First-principles data

When MoOF4* on Al-precovered Mo(110), 14.3 Al nm⁻² (1.12 nm² cell) is calculated with rev-vdW-DF2 (remark: an adsorbed state may be short-lived; it may split as it lands), the smallest bond length between Mo of the adsorbate and Al of the surface is 2.53 Å, the smallest bond length between F of the adsorbate and Al of the surface is 1.80 Å, the smallest bond length between O of the adsorbate and Al of the surface is 1.81 Å, the longest molybdenum-fluorine bond length in the adsorbate is 2.32 Å and the r(Mo–O) within the adsorbate is 2.00 Å.
We ran r²SCAN-D4//ωB97X-D3(BJ) on the gas-phase ion-pair formation e⁻ + Ta(NMe2)2 → Ta(NMe2)⁻ + NMe2⁺ (rearranged) + e⁻ (remark: not checked against measurements) and found that its thermochemical onset at 0 K is 9.47 eV.
When the Al(CH3)2Cl···CH3C(O)OH reactant complex on the gas-phase protonolysis pathway to Al(CH3C(O)O)(CH3)Cl + CH4 (singlet) is calculated with ωB97X-D3(BJ), the entropy difference ΔS vs. free reactants (298 K, 1 bar) is -175.4 J/(mol K), the Cl–H distance for the extra bond between the two reactants is 1.99 Å, the MBO(Cl–H) for the additional bond between reactants 1 and 2 is 0.20 and the overall charge on the first reactant's atoms by Hirshfeld (stockholder) partitioning is -0.22 e.
When an O atom (neighbours Ga at 1.87 Å (which has 4 O), Ga at 1.95 Å (4 O), Zn at 2.07 Å (4 O), Zn at 2.16 Å (4 O); 2.89 Å from the defect) at an O vacancy (charge +2; the missing O was bonded to 3 Zn; nearest metals Zn at 2.1 Å, Zn at 2.7 Å, Zn at 2.7 Å, Ga at 3.2 Å and Zn at 3.3 Å) in amorphous GaZnO_x (Ga/Zn = 1/2) is calculated with LAK on r²SCAN geometries (remark: such values missed their lab check; a learned potential made the glass; includes a lasting rearrangement of the glass), the ¹⁷O C_Q is 2.66 MHz and the η (EFG) is 0.87.
We ran RPBE//r²SCAN+rVV10 on the reaction AsH2* → AsH* + H* (decomposition of an adsorbed fragment; the group's H moves to a surface As atom that is three or more bonds from its site) at two bonded surface atoms (Al-AsH2 and As-H) on otherwise uncovered (110) surface of AlAs (1.36 nm² cell) (remark: not checked against measurements) and found that its reaction energy (negative = exothermic) is 0.95 eV.
We ran HISS on a Zn_C center in C [Fd-3m] (net spin 3 μB at charge +1 and 2 μB at charge 0) (remark: the spin is unsure; such values missed their lab check) and found that its relaxation energy in charge state +1, from the equilibrium geometry of charge state 0 is 0.20 eV, its dimensionless Huang–Rhys coupling constant S for the defect relaxing in charge state +1 from its charge 0 geometry is 3.0, its effective phonon energy at charge +1, +1/0 configuration coordinate is 66 meV, its relaxation energy in charge state 0, from the equilibrium geometry of charge state +1 is 0.21 eV, its dimensionless Huang–Rhys coupling constant S for the defect relaxing in charge state 0 from its charge +1 geometry is 2.9 and its effective phonon energy at charge 0, +1/0 configuration coordinate is 71 meV.
When TiO2:C (α-PbO2 structure, 1 C_Ti in the 16-f.u. cell) (stress-free, space group P1) is calculated with r²SCAN+rVV10 (remark: not checked against measurements; the α-PbO2-type cell's phonons weren't tested), the mean distance between titanium and its coordinating neighbours is 1.933 Å, the effective number of nearest neighbors around Ti is 5.4, the mean distance between carbon and its coordinating neighbours is 1.291 Å and the effective number of nearest neighbors around C is 3.
We ran r²SCAN on an O atom (bonded to 2 Ga and 2 Zn; 3.24 Å from the defect) at interstitial H (charge -1; as a hydroxyl; nearest metals Ga at 2.4 Å, Zn at 2.5 Å, Zn at 2.7 Å, Ga at 3.2 Å and Ga at 3.2 Å) in amorphous GaZnO_x (Ga/Zn = 2/1) (remark: not checked against measurements; a learned potential made the glass; metals trap two of the electrons; without the cell's charged background, about 0.2 eV higher per unit of positive charge; with the core hole its sign may differ) and found that its initial-state O 1s core-level binding energy shift relative to the O average in the defect-free film is 0.82 eV and its change in the atom's initial-state O 1s binding energy on introducing the defect is -0.17 eV.